Simulation summary

1. CaMnRh (space group P4/nmm): r2SCAN energy of formation -0.4 eV/atom
2. Sr2AgAu3Al4 (space group P-4m2): r2SCAN energy of formation -0.6 eV/atom